Relaxed structures from a DFT study of interstitial Ga at the perfect 60° dislocation in Si (Fd-3m)

They can include metastable forms and reference structures, such as a clean host or a free molecule. Learned potentials proposed many of the starting structures, and made any amorphous part.

The defect in the dipole's cell (GaSi576, net moment 1 μB), relaxed in r2SCAN:
577
Lattice="18.2425 -18.9558 -1.0481 21.6862 18.9558 0.6063 0 0 15.3992" pbc="T T T"
Si 23.834 -0.394 -0.174
Si 25.971 0.469 -0.205
Si 17.623 -2.759 -0.061
Si 19.834 -16.195 0.007
Si 22.114 -15.393 0.021
Si 22.262 -5.919 0.049
Si 15.473 -3.595 0.006
Si 22.105 -3.554 -0.033
Si 24.314 -2.732 -0.015
Si 15.498 -15.43 0.066
Si 15.648 -13.08 0.133
Si 22.28 -13.027 0.07
Si 24.551 -12.265 0.111
Si 17.853 -12.245 0.087
Si 17.895 -9.886 0.106
Si 24.596 -9.871 0.108
Si 20.105 -9.079 0.081
Si 13.498 -6.831 0.144
Si 20.05 -6.717 0.05
Si 26.842 -6.649 0.122
Si 15.64 -5.948 0.086
Si 29.097 -3.311 0.137
Si 11.293 -3.177 0.142
Si 13.544 -9.149 0.174
Si 26.85 -9.074 0.168
Si 29.093 -5.765 0.188
Si 11.344 -9.88 0.341
Si 31.535 -2.646 0.345
Si 10.886 -0.929 0.33
Si 32.239 -0.345 0.422
Si 9.124 -6.14 0.482
Si 38.803 -0.426 0.509
Si 34.512 0.4 0.517
Si 6.908 -6.778 0.603
Si 9.137 -3.853 0.588
Si 34.965 2.733 0.725
Si 4.979 -2.74 0.755
Si 30.811 3.842 0.885
Si 33.035 6.769 0.877
Si 5.427 -0.405 0.968
Si 7.702 0.314 1.037
Si 1.145 0.421 0.971
Si 30.819 6.13 0.997
Si 29.053 0.935 1.067
Si 8.399 2.623 1.133
Si 28.597 9.871 1.139
Si 28.652 3.176 1.327
Si 10.839 3.291 1.341
Si 10.841 5.744 1.296
Si 26.44 6.821 1.332
Si 13.086 9.058 1.314
Si 26.397 9.141 1.306
Si 24.294 13.074 1.348
Si 17.675 5.913 1.432
Si 24.296 5.944 1.393
Si 13.092 6.633 1.36
Si 19.886 6.711 1.43
Si 19.834 9.074 1.4
Si 15.34 9.859 1.373
Si 22.044 9.881 1.375
Si 22.089 12.241 1.394
Si 15.387 12.252 1.37
Si 17.658 13.018 1.412
Si 24.445 15.426 1.417
Si 15.62 2.726 1.495
Si 22.308 2.753 1.541
Si 17.828 3.548 1.514
Si 24.457 3.592 1.468
Si 17.828 15.384 1.46
Si 20.109 16.19 1.474
Si 13.971 -0.457 1.674
Si 20.535 -0.411 1.727
Si 16.11 0.389 1.663
Si 22.711 0.411 1.734
Si 27.202 -0.286 1.762
Si 18.772 -15.391 1.944
Si 18.752 -3.565 1.88
Si 25.532 -3.497 1.947
Si 14.371 -2.807 1.926
Si 20.937 -2.757 1.869
Si 16.541 -16.236 1.967
Si 18.941 -13.032 2.001
Si 21.177 -12.229 1.996
Si 21.224 -9.863 2.006
Si 16.799 -9.095 2.036
Si 23.461 -9.075 2.023
Si 16.737 -6.742 2.011
Si 23.42 -6.695 1.986
Si 18.921 -5.925 1.967
Si 25.657 -5.883 2.025
Si 12.359 -3.906 2.046
Si 27.784 -2.626 1.999
Si 14.588 -12.261 2.067
Si 14.615 -9.924 2.095
Si 27.974 -9.922 2.111
Si 30.229 -6.628 2.136
Si 12.433 -6.188 2.122
Si 32.514 -5.888 2.244
Si 31.212 0.731 2.244
Si 10.238 -9.162 2.304
Si 32.646 -3.503 2.271
Si 34.987 -2.763 2.346
Si 10.227 -6.861 2.366
Si 35.523 -0.439 2.428
Si 8.117 -2.947 2.548
Si 37.783 0.385 2.452
Si 5.859 -5.957 2.552
Si 5.929 -3.63 2.648
Si 33.977 3.613 2.67
Si 10.84 -0.897 2.775
Si 31.763 2.956 2.768
Si 34.066 5.945 2.774
Si 2.186 -0.392 2.897
Si 4.471 0.414 2.936
Si 8.561 -0.665 2.958
Si 4.957 2.749 2.994
Si 29.721 6.829 2.972
Si 29.698 9.133 3.034
Si 7.3 3.47 3.059
Si 7.422 5.86 3.093
Si 27.555 6.051 3.237
Si 9.709 6.599 3.198
Si 11.961 9.897 3.221
Si 25.307 9.94 3.225
Si 12.147 2.625 3.322
Si 14.284 5.876 3.306
Si 16.518 6.691 3.344
Si 23.189 6.733 3.317
Si 16.479 9.07 3.308
Si 23.134 9.087 3.294
Si 18.716 9.859 3.325
Si 18.767 12.226 3.334
Si 25.338 12.267 3.258
Si 21.005 13.031 3.33
Si 25.553 2.807 3.413
Si 14.393 3.493 3.384
Si 21.173 3.562 3.446
Si 27.646 3.722 3.358
Si 21.006 5.92 3.362
Si 21.18 15.391 3.389
Si 23.42 16.228 3.371
Si 12.685 0.306 3.501
Si 18.99 2.75 3.461
Si 17.218 -0.422 3.631
Si 19.382 0.403 3.624
Si 23.906 -0.393 3.685
Si 26.068 0.497 3.69
Si 22.102 -3.553 3.816
Si 17.631 -2.765 3.796
Si 24.316 -2.738 3.841
Ga 29.262 -0.434 3.782
Si 19.834 -16.192 3.859
Si 15.497 -15.421 3.9
Si 22.11 -15.386 3.87
Si 22.278 -13.022 3.919
Si 17.855 -12.243 3.935
Si 20.106 -9.078 3.929
Si 20.05 -6.715 3.897
Si 15.639 -5.955 3.941
Si 22.263 -5.918 3.898
Si 15.484 -3.6 3.851
Si 11.215 -2.997 3.856
Si 15.647 -13.07 3.972
Si 24.549 -12.262 3.958
Si 17.895 -9.885 3.954
Si 24.593 -9.872 3.957
Si 26.847 -9.08 4.017
Si 13.511 -6.871 4.049
Si 26.835 -6.657 3.974
Si 29.09 -5.796 4.041
Si 29.077 -3.335 3.992
Si 13.547 -9.182 4.053
Si 11.34 -9.904 4.197
Si 31.529 -2.645 4.185
Si 32.156 -0.3 4.208
Si 9.133 -6.094 4.319
Si 34.482 0.425 4.334
Si 6.918 -6.752 4.445
Si 9.129 -3.795 4.412
Si 38.812 -0.433 4.364
Si 5.004 -2.741 4.621
Si 34.958 2.749 4.563
Si 33.025 6.742 4.736
Si 1.132 0.428 4.816
Si 30.806 3.791 4.775
Si 5.528 -0.416 4.858
Si 30.808 6.091 4.861
Si 7.872 0.293 4.975
Si 8.431 2.629 4.993
Si 28.599 9.894 4.983
Si 26.427 6.859 5.127
Si 26.394 9.171 5.125
Si 10.854 3.298 5.2
Si 10.847 5.748 5.151
Si 24.296 5.949 5.238
Si 13.096 6.634 5.211
Si 13.087 9.057 5.167
Si 15.34 9.856 5.225
Si 22.044 9.882 5.226
Si 15.39 12.248 5.223
Si 22.09 12.242 5.246
Si 24.3 13.07 5.209
Si 15.609 2.725 5.343
Si 28.72 2.981 5.31
Si 24.443 3.594 5.328
Si 17.671 5.909 5.284
Si 19.884 6.708 5.284
Si 19.833 9.073 5.251
Si 17.659 13.013 5.262
Si 17.83 15.376 5.311
Si 24.461 15.425 5.281
Si 20.107 16.187 5.323
Si 22.297 2.757 5.385
Si 17.824 3.542 5.365
Si 13.839 -0.502 5.497
Si 16.006 0.377 5.498
Si 20.544 -0.412 5.56
Si 22.706 0.415 5.556
Si 18.756 -3.569 5.734
Si 20.939 -2.758 5.721
Si 27.214 -0.315 5.717
Si 16.528 -16.232 5.812
Si 18.765 -15.394 5.794
Si 21.174 -12.233 5.848
Si 23.415 -6.701 5.838
Si 18.929 -5.927 5.818
Si 12.286 -3.737 5.81
Si 25.527 -3.51 5.8
Si 14.373 -2.81 5.763
Si 18.936 -13.035 5.852
Si 14.605 -12.276 5.923
Si 21.221 -9.866 5.857
Si 16.804 -9.093 5.887
Si 23.458 -9.08 5.874
Si 16.745 -6.739 5.862
Si 12.385 -6.062 5.938
Si 25.65 -5.892 5.879
Si 27.775 -2.646 5.876
Si 14.633 -9.949 5.955
Si 27.974 -9.918 5.962
Si 30.232 -6.627 5.994
Si 10.241 -9.144 6.145
Si 32.514 -5.874 6.086
Si 32.646 -3.481 6.133
Si 10.218 -6.84 6.205
Si 34.989 -2.758 6.19
Si 31.393 0.653 6.219
Si 35.494 -0.429 6.262
Si 37.77 0.388 6.288
Si 5.876 -5.952 6.407
Si 8.178 -2.947 6.421
Si 29.093 0.889 6.419
Si 5.973 -3.621 6.512
Si 34.018 3.62 6.535
Si 31.825 2.94 6.632
Si 34.082 5.948 6.63
Si 2.166 -0.388 6.727
Si 4.432 0.426 6.746
Si 4.956 2.754 6.835
Si 29.712 6.852 6.814
Si 8.763 -0.722 6.915
Si 7.3 3.485 6.9
Si 7.421 5.87 6.938
Si 29.701 9.153 6.876
Si 9.708 6.606 7.046
Si 27.575 3.887 7.126
Si 27.507 6.172 7.052
Si 23.139 9.09 7.144
Si 11.963 9.898 7.074
Si 25.323 9.917 7.083
Si 25.355 12.255 7.113
Si 12.149 2.594 7.181
Si 14.39 3.483 7.238
Si 14.281 5.868 7.159
Si 21.013 5.919 7.213
Si 16.514 6.686 7.195
Si 23.197 6.736 7.168
Si 16.477 9.065 7.158
Si 18.714 9.856 7.175
Si 18.764 12.223 7.185
Si 21 13.029 7.179
Si 21.172 15.388 7.237
Si 23.405 16.232 7.213
Si 18.993 2.75 7.312
Si 25.554 2.805 7.256
Si 21.176 3.559 7.3
Si 17.215 -0.418 7.447
Si 12.749 0.279 7.426
Si 23.804 -0.404 7.526
Si 19.391 0.402 7.456
Si 25.932 0.459 7.543
Si 17.622 -2.759 7.639
Si 19.834 -16.195 7.708
Si 22.115 -15.393 7.721
Si 22.259 -5.923 7.75
Si 15.473 -3.596 7.706
Si 22.1 -3.558 7.668
Si 24.308 -2.738 7.691
Si 15.5 -15.431 7.764
Si 15.648 -13.08 7.833
Si 22.28 -13.027 7.77
Si 24.551 -12.265 7.811
Si 17.853 -12.246 7.787
Si 17.894 -9.887 7.805
Si 24.596 -9.872 7.809
Si 20.104 -9.081 7.781
Si 13.498 -6.831 7.844
Si 20.047 -6.719 7.75
Si 26.842 -6.65 7.825
Si 15.64 -5.948 7.786
Si 29.097 -3.312 7.847
Si 11.293 -3.177 7.842
Si 13.544 -9.149 7.873
Si 26.85 -9.075 7.868
Si 29.094 -5.766 7.889
Si 11.344 -9.879 8.041
Si 10.886 -0.928 8.029
Si 31.536 -2.637 8.053
Si 32.245 -0.335 8.143
Si 9.124 -6.139 8.181
Si 38.806 -0.427 8.214
Si 34.518 0.398 8.215
Si 6.908 -6.778 8.303
Si 9.137 -3.853 8.287
Si 34.968 2.731 8.427
Si 4.979 -2.74 8.455
Si 30.806 3.845 8.593
Si 33.034 6.77 8.578
Si 5.426 -0.404 8.667
Si 7.702 0.314 8.737
Si 1.147 0.421 8.673
Si 30.818 6.132 8.697
Si 8.399 2.622 8.832
Si 28.596 9.872 8.839
Si 29.057 0.917 8.876
Si 28.649 3.167 9.028
Si 10.839 3.29 9.041
Si 10.841 5.743 8.996
Si 26.438 6.823 9.028
Si 13.087 9.055 9.017
Si 26.396 9.142 9.002
Si 24.294 13.074 9.047
Si 17.675 5.913 9.132
Si 24.294 5.945 9.094
Si 13.093 6.631 9.061
Si 19.886 6.711 9.13
Si 19.834 9.074 9.1
Si 15.34 9.86 9.072
Si 22.044 9.882 9.074
Si 22.089 12.242 9.094
Si 15.388 12.254 9.07
Si 17.659 13.017 9.111
Si 24.445 15.426 9.116
Si 15.62 2.726 9.196
Si 22.306 2.752 9.241
Si 17.828 3.548 9.215
Si 24.453 3.593 9.176
Si 17.829 15.383 9.163
Si 20.11 16.19 9.174
Si 13.972 -0.456 9.374
Si 20.529 -0.411 9.43
Si 16.111 0.389 9.364
Si 22.703 0.409 9.441
Si 27.189 -0.294 9.46
Si 18.77 -15.392 9.644
Si 18.752 -3.566 9.58
Si 25.542 -3.497 9.646
Si 14.372 -2.806 9.626
Si 20.935 -2.758 9.571
Si 16.538 -16.238 9.668
Si 18.939 -13.034 9.701
Si 21.175 -12.231 9.696
Si 21.223 -9.864 9.706
Si 16.799 -9.095 9.736
Si 23.46 -9.076 9.723
Si 16.737 -6.742 9.711
Si 23.42 -6.697 9.686
Si 18.921 -5.925 9.667
Si 25.654 -5.882 9.725
Si 12.359 -3.905 9.746
Si 27.783 -2.611 9.704
Si 14.587 -12.261 9.766
Si 14.616 -9.924 9.794
Si 27.974 -9.921 9.812
Si 30.229 -6.624 9.839
Si 12.433 -6.187 9.822
Si 32.515 -5.885 9.943
Si 10.239 -9.16 10.004
Si 32.641 -3.501 9.982
Si 34.983 -2.764 10.046
Si 31.188 0.712 9.964
Si 10.227 -6.86 10.066
Si 35.513 -0.438 10.135
Si 8.117 -2.947 10.247
Si 37.777 0.383 10.154
Si 5.859 -5.957 10.251
Si 5.929 -3.63 10.348
Si 33.974 3.613 10.368
Si 10.84 -0.896 10.475
Si 31.768 2.938 10.456
Si 34.067 5.944 10.473
Si 2.187 -0.392 10.599
Si 4.472 0.413 10.637
Si 8.562 -0.665 10.657
Si 4.957 2.749 10.694
Si 29.722 6.832 10.672
Si 29.699 9.135 10.734
Si 7.3 3.47 10.759
Si 7.422 5.86 10.793
Si 27.552 6.061 10.934
Si 9.709 6.6 10.898
Si 11.961 9.9 10.922
Si 25.307 9.94 10.923
Si 12.147 2.625 11.022
Si 14.285 5.875 11.007
Si 16.518 6.692 11.044
Si 23.188 6.736 11.017
Si 16.479 9.071 11.007
Si 23.134 9.09 10.993
Si 18.717 9.859 11.025
Si 18.767 12.227 11.035
Si 25.338 12.268 10.957
Si 21.006 13.032 11.03
Si 25.56 2.803 11.112
Si 14.394 3.493 11.085
Si 21.174 3.562 11.148
Si 27.643 3.738 11.053
Si 21.006 5.92 11.062
Si 21.18 15.392 11.089
Si 23.421 16.227 11.071
Si 12.685 0.306 11.201
Si 18.992 2.75 11.162
Si 17.219 -0.421 11.333
Si 19.382 0.404 11.328
Si 23.922 -0.389 11.382
Si 26.086 0.492 11.381
Si 22.106 -3.551 11.516
Si 17.631 -2.764 11.496
Si 24.322 -2.737 11.539
Si 19.832 -16.192 11.559
Si 15.484 -15.431 11.6
Si 22.11 -15.386 11.57
Si 22.278 -13.022 11.619
Si 17.85 -12.247 11.634
Si 20.104 -9.08 11.629
Si 20.05 -6.716 11.596
Si 15.639 -5.954 11.641
Si 22.263 -5.918 11.597
Si 15.485 -3.6 11.551
Si 11.215 -2.997 11.556
Si 15.642 -13.077 11.671
Si 24.549 -12.26 11.658
Si 17.893 -9.887 11.654
Si 24.595 -9.869 11.656
Si 26.849 -9.074 11.716
Si 13.511 -6.87 11.749
Si 26.84 -6.649 11.671
Si 29.089 -5.764 11.733
Si 29.084 -3.313 11.683
Si 13.548 -9.181 11.753
Si 11.342 -9.902 11.896
Si 31.506 -2.643 11.886
Si 32.081 -0.312 11.9
Si 9.133 -6.094 12.019
Si 34.42 0.407 12.022
Si 6.919 -6.751 12.145
Si 9.129 -3.794 12.112
Si 38.807 -0.431 12.067
Si 5.004 -2.741 12.321
Si 34.943 2.731 12.258
Si 33.026 6.745 12.434
Si 1.129 0.427 12.517
Si 30.816 3.79 12.463
Si 5.529 -0.417 12.559
Si 30.811 6.088 12.558
Si 7.873 0.293 12.675
Si 8.432 2.629 12.693
Si 28.601 9.895 12.683
Si 26.427 6.864 12.827
Si 26.394 9.175 12.825
Si 10.854 3.299 12.9
Si 10.847 5.748 12.85
Si 24.297 5.952 12.935
Si 13.096 6.635 12.911
Si 13.087 9.059 12.866
Si 15.341 9.857 12.925
Si 22.045 9.882 12.926
Si 15.389 12.248 12.922
Si 22.09 12.243 12.946
Si 24.301 13.069 12.909
Si 15.61 2.726 13.043
Si 28.722 3.003 12.997
Si 24.449 3.599 13.022
Si 17.672 5.91 12.984
Si 19.885 6.709 12.983
Si 19.834 9.073 12.951
Si 17.659 13.014 12.962
Si 17.829 15.377 13.012
Si 24.462 15.424 12.981
Si 20.106 16.187 13.023
Si 22.304 2.758 13.084
Si 17.825 3.542 13.065
Si 13.839 -0.501 13.197
Si 16.005 0.378 13.199
Si 20.554 -0.409 13.261
Si 22.72 0.416 13.255
Si 18.759 -3.568 13.434
Si 20.942 -2.757 13.42
Si 27.244 -0.323 13.368
Si 16.521 -16.233 13.511
Si 18.761 -15.396 13.494
Si 21.172 -12.234 13.547
Si 23.416 -6.701 13.536
Si 18.93 -5.925 13.518
Si 12.287 -3.737 13.509
Si 25.539 -3.507 13.497
Si 14.374 -2.809 13.463
Si 18.935 -13.036 13.551
Si 14.605 -12.275 13.622
Si 21.22 -9.866 13.556
Si 16.805 -9.092 13.586
Si 23.458 -9.08 13.573
Si 16.746 -6.738 13.562
Si 12.385 -6.062 13.638
Si 25.651 -5.889 13.576
Si 27.785 -2.64 13.558
Si 14.634 -9.949 13.654
Si 27.975 -9.916 13.661
Si 30.228 -6.616 13.685
Si 10.243 -9.143 13.844
Si 32.514 -5.876 13.788
Si 32.64 -3.487 13.818
Si 10.219 -6.839 13.905
Si 34.981 -2.758 13.889
Si 35.469 -0.425 13.947
Si 31.38 0.656 13.908
Si 37.753 0.388 13.987
Si 29.095 0.893 14.033
Si 5.876 -5.953 14.107
Si 8.178 -2.947 14.121
Si 5.973 -3.621 14.212
Si 34.017 3.621 14.229
Si 31.829 2.936 14.324
Si 34.084 5.948 14.327
Si 2.166 -0.388 14.427
Si 4.432 0.426 14.446
Si 4.956 2.754 14.535
Si 29.715 6.852 14.511
Si 8.763 -0.722 14.615
Si 7.3 3.485 14.6
Si 7.421 5.871 14.638
Si 29.703 9.153 14.575
Si 9.709 6.607 14.746
Si 27.583 3.899 14.819
Si 27.509 6.182 14.753
Si 23.14 9.09 14.844
Si 11.961 9.905 14.771
Si 25.324 9.916 14.784
Si 25.356 12.254 14.814
Si 12.149 2.594 14.88
Si 25.565 2.813 14.947
Si 14.39 3.483 14.938
Si 14.281 5.868 14.858
Si 21.014 5.918 14.912
Si 16.514 6.686 14.895
Si 23.198 6.737 14.866
Si 16.477 9.065 14.858
Si 18.714 9.857 14.875
Si 18.764 12.223 14.885
Si 21.001 13.029 14.88
Si 21.172 15.388 14.936
Si 23.406 16.232 14.913
Si 18.995 2.75 15.011
Si 21.179 3.558 14.998
Si 17.217 -0.417 15.145
Si 12.748 0.279 15.125
Si 19.394 0.403 15.153
